Formula & Symmetry & Theory & Remark & Result \\
\hline
CaYPS & R3m, rhombohedral & HSE06 & - & G$_{VRH}$ 49.40 GPa; isotropic Young's modulus in the Voigt–Reuss–Hill (VRH) scheme 119.9 GPa; C11 137.5 GPa; C12 35.86 GPa; C13 39.96 GPa; C33 122.5 GPa \\
In$_{2}$Al$_{5}$GaTe$_{2}$Se$_{2}$S$_{4}$ & Cm, monoclinic & PET-OMAD-S+D3(BJ) (machine-learned potential) & - & G$_{VRH}$ 16.52 GPa; isotropic Young's modulus in the Voigt–Reuss–Hill (VRH) scheme 43.10 GPa; max. Γ phonon freq. (computed cell) 446.0 1/cm; In$_{2}$Al$_{5}$GaTe$_{4}$S$_{4}$–In$_{2}$Al$_{5}$GaSe$_{4}$S$_{4}$ mixing energy (Cm endmembers as reference) 1.436 meV per atom; Poisson's ratio (Voigt–Reuss–Hill average) 0.304 \\
ZrMnZn$_{4}$ intermetallic & F$\bar{4}$3m, cubic & PBEsol & - & G$_{VRH}$ 75.84 GPa; isotropic Young's modulus in the Voigt–Reuss–Hill (VRH) scheme 189.1 GPa; C11 226.3 GPa; C12 73.27 GPa; C44 75.38 GPa; Poisson's ratio (Voigt–Reuss–Hill average) 0.246 \\
SrLaAgSTe2 & Cmcm & PET-MAD-S 1.6+D3(BJ) (machine-learned potential) & - & G$_{VRH}$ 26.89 GPa; isotropic Young's modulus in the Voigt–Reuss–Hill (VRH) scheme 67.58 GPa; Poisson's ratio (Voigt–Reuss–Hill average) 0.257; polycrystalline longitudinal sound velocity 3.721 km/s; shear sound speed (polycrystalline) 2.129 km/s; elastic Debye temperature θ$_{D}$ 229.2 K \\
Hf2B3C & Imm2 & MACE-MPA-0 (machine-learned potential) & - & G$_{VRH}$ 191.4 GPa; isotropic Young's modulus in the Voigt–Reuss–Hill (VRH) scheme 453.3 GPa; max. Γ phonon freq. (computed cell) 694.1 1/cm; Poisson's ratio (Voigt–Reuss–Hill average) 0.184; polycrystalline longitudinal sound velocity 6.477 km/s; shear sound speed (polycrystalline) 4.030 km/s \\
chalcopyrite silver thioaluminate & - & HSE06 & - & G$_{VRH}$ 22.64 GPa; isotropic Young's modulus in the Voigt–Reuss–Hill (VRH) scheme 61.07 GPa; C11 89.65 GPa; C12 56.48 GPa; C13 57.76 GPa; C33 81.33 GPa \\
Ni4AgPdSn8 & C2/m & MACE-MPA-0 (machine-learned potential) & - & G$_{VRH}$ 34.52 GPa; isotropic Young's modulus in the Voigt–Reuss–Hill (VRH) scheme 90.70 GPa; max. Γ phonon freq. (computed cell) 194.6 1/cm; Ni$_{2}$AgSn$_{4}$–Ni$_{2}$PdSn$_{4}$ mixing energy (R$\bar{3}$m endmembers as reference) 3.441 meV per atom; Poisson's ratio (Voigt–Reuss–Hill average) 0.314; polycrystalline longitudinal sound velocity 3.938 km/s \\
VSnS$_{4}$ (vanadium tin sulfide) & Imma, orthorhombic & MACE-MPA-0 (machine-learned potential) & - & G$_{VRH}$ 23.81 GPa; isotropic Young's modulus in the Voigt–Reuss–Hill (VRH) scheme 59.78 GPa; Poisson's ratio (Voigt–Reuss–Hill average) 0.255; polycrystalline longitudinal sound velocity 4.358 km/s; shear sound speed (polycrystalline) 2.498 km/s; elastic Debye temperature θ$_{D}$ 296.6 K \\
Zr$_{2}$Co$_{2}$Cu intermetallic & P4/mbm, tetragonal & PET-OMat-S (machine-learned potential) & - & G$_{VRH}$ 30.56 GPa; isotropic Young's modulus in the Voigt–Reuss–Hill (VRH) scheme 85.41 GPa; C11 166.3 GPa; C12 111.0 GPa; C13 134.1 GPa; C33 162.0 GPa \\
CdHg$_{2}$SeTe$_{2}$ & Imm2, orthorhombic & MACE-MPA-0 (machine-learned potential) & - & G$_{VRH}$ 13.35 GPa; isotropic Young's modulus in the Voigt–Reuss–Hill (VRH) scheme 35.57 GPa; Poisson's ratio (Voigt–Reuss–Hill average) 0.333; polycrystalline longitudinal sound velocity 2.811 km/s; shear sound speed (polycrystalline) 1.408 km/s; elastic Debye temperature θ$_{D}$ 143.9 K \\
PoSe$_{3}$ & Im$\bar{3}$m, cubic & PET-MAD-S 1.6 (machine-learned potential) & - & G$_{VRH}$ 15.03 GPa; isotropic Young's modulus in the Voigt–Reuss–Hill (VRH) scheme 41.92 GPa; max. Γ phonon freq. (computed cell) 149.6 1/cm; mixing enthalpy (reference states: Po and Se, both in space group Pm$\bar{3}$m) 7.279 meV per atom; Poisson's ratio (Voigt–Reuss–Hill average) 0.394; polycrystalline longitudinal sound velocity 3.479 km/s \\
Zn$_{2}$CdHg$_{2}$Se$_{2}$Te$_{3}$ & Cm, monoclinic & PET-OMAD-S (machine-learned potential) & - & G$_{VRH}$ 16.71 GPa; isotropic Young's modulus in the Voigt–Reuss–Hill (VRH) scheme 44.83 GPa; max. Γ phonon freq. (computed cell) 201.2 1/cm; Cd$_{3}$Hg$_{2}$Se$_{2}$Te$_{3}$–Zn$_{3}$Hg$_{2}$Se$_{2}$Te$_{3}$ mixing energy (Cm endmembers as reference) 1.467 meV per atom; Poisson's ratio (Voigt–Reuss–Hill average) 0.342; polycrystalline longitudinal sound velocity 3.218 km/s \\
Li2CdSiSe4 & I-42m & PET-OMAD-S (machine-learned potential) & - & G$_{VRH}$ 14.98 GPa; isotropic Young's modulus in the Voigt–Reuss–Hill (VRH) scheme 39.57 GPa; C11 55.21 GPa; C12 35.56 GPa; C13 27.21 GPa; C33 45.21 GPa \\
Pt6AuCu5 & Immm & MACE-MPA-0 (machine-learned potential) & - & G$_{VRH}$ 55.44 GPa; isotropic Young's modulus in the Voigt–Reuss–Hill (VRH) scheme 150.2 GPa; Poisson's ratio (Voigt–Reuss–Hill average) 0.355; polycrystalline longitudinal sound velocity 3.897 km/s; shear sound speed (polycrystalline) 1.848 km/s; elastic Debye temperature θ$_{D}$ 254.6 K \\
CuAg5Al9 & C2 & EAM (force field) & doubtful: it relaxed to a cell whose proportions differ from the given one's by over 8% & G$_{VRH}$ 32.83 GPa; isotropic Young's modulus in the Voigt–Reuss–Hill (VRH) scheme 89.35 GPa; max. Γ phonon freq. (computed cell) 275.2 1/cm; Ag$_{2}$Al$_{3}$–Cu$_{2}$Al$_{3}$ mixing energy (Immm endmembers as reference) 2.399 meV per atom; Poisson's ratio (Voigt–Reuss–Hill average) 0.361; polycrystalline longitudinal sound velocity 5.138 km/s \\
Rb$_{7}$KH$_{2}$Cl$_{2}$Br$_{4}$ & Cm, monoclinic & PET-OMat-S (machine-learned potential) & - & G$_{VRH}$ 6.06 GPa; isotropic Young's modulus in the Voigt–Reuss–Hill (VRH) scheme 15.58 GPa; max. Γ phonon freq. (computed cell) 454.9 1/cm; K$_{4}$HClBr$_{2}$–Rb$_{4}$HClBr$_{2}$ mixing energy (P2/m endmembers as reference) 2.463 meV per atom; Poisson's ratio (Voigt–Reuss–Hill average) 0.285; polycrystalline longitudinal sound velocity 2.672 km/s \\
CsKSr$_{2}$STe$_{2}$ & Cm, monoclinic & PET-MAD-S 1.6 (machine-learned potential) & - & G$_{VRH}$ 6.86 GPa; isotropic Young's modulus in the Voigt–Reuss–Hill (VRH) scheme 18.52 GPa; max. Γ phonon freq. (computed cell) 261.5 1/cm; Poisson's ratio (Voigt–Reuss–Hill average) 0.350; polycrystalline longitudinal sound velocity 2.809 km/s; shear sound speed (polycrystalline) 1.350 km/s \\
TaTi$_{3}$Mo$_{2}$Pt$_{2}$ intermetallic & I4mm, tetragonal & EAM (force field) & - & G$_{VRH}$ 59.98 GPa; isotropic Young's modulus in the Voigt–Reuss–Hill (VRH) scheme 162.0 GPa; max. Γ phonon freq. (computed cell) 266.5 1/cm; Ti$_{2}$MoPt–Ta$_{2}$MoPt mixing energy (P4/mmm endmembers as reference) 7.899 meV per atom; Poisson's ratio (Voigt–Reuss–Hill average) 0.350; polycrystalline longitudinal sound velocity 4.792 km/s \\
NbIr$_{5}$Ga$_{4}$ intermetallic & P4/mmm, tetragonal & SevenNet-l3i5 (machine-learned potential) & - & G$_{VRH}$ 41.52 GPa; isotropic Young's modulus in the Voigt–Reuss–Hill (VRH) scheme 117.5 GPa; C11 314.6 GPa; C12 194.6 GPa; C13 190.7 GPa; C33 299.9 GPa \\
Nb$_{4}$Fe$_{2}$NiPtSn$_{4}$ & I$\bar{4}$, tetragonal & MACE-MPA-0 (machine-learned potential) & - & G$_{VRH}$ 70.12 GPa; isotropic Young's modulus in the Voigt–Reuss–Hill (VRH) scheme 185.7 GPa; max. Γ phonon freq. (computed cell) 257.6 1/cm; Nb$_{2}$FePtSn$_{2}$–Nb$_{2}$FeNiSn$_{2}$ mixing energy (I$\bar{4}$2d endmembers as reference) 0.513 meV per atom; Poisson's ratio (Voigt–Reuss–Hill average) 0.324; polycrystalline longitudinal sound velocity 5.422 km/s \\
BaCuSbSe3 & P21/m & PBEsol & - & G$_{VRH}$ 24.47 GPa; isotropic Young's modulus in the Voigt–Reuss–Hill (VRH) scheme 61.91 GPa; Poisson's ratio (Voigt–Reuss–Hill average) 0.265; polycrystalline longitudinal sound velocity 3.608 km/s; shear sound speed (polycrystalline) 2.041 km/s \\
Pt$_{3}$Pd intermetallic & P6$_{3}$/mmc, hexagonal & EAM (force field) & - & G$_{VRH}$ 61.18 GPa; isotropic Young's modulus in the Voigt–Reuss–Hill (VRH) scheme 170.6 GPa; C11 389.5 GPa; C12 247.7 GPa; C13 199.7 GPa; C33 356.5 GPa \\
Zn2PSb2As & Cc & PET-OMAD-S (machine-learned potential) & - & G$_{VRH}$ 21.69 GPa; isotropic Young's modulus in the Voigt–Reuss–Hill (VRH) scheme 57.75 GPa; max. Γ phonon freq. (computed cell) 337.8 1/cm; Zn$_{2}$PSb$_{3}$–Zn$_{2}$PAs$_{3}$ mixing energy (Cmc21 endmembers as reference) -2.812 meV per atom; Poisson's ratio (Voigt–Reuss–Hill average) 0.332; polycrystalline longitudinal sound velocity 4.016 km/s \\
ordered CdS$_{0.6}$Te$_{0.4}$ & Imm2, orthorhombic & PET-OMat-S (machine-learned potential) & - & G$_{VRH}$ 16.51 GPa; isotropic Young's modulus in the Voigt–Reuss–Hill (VRH) scheme 44.03 GPa; Poisson's ratio (Voigt–Reuss–Hill average) 0.333; polycrystalline longitudinal sound velocity 3.602 km/s; shear sound speed (polycrystalline) 1.802 km/s; elastic Debye temperature θ$_{D}$ 194.1 K \\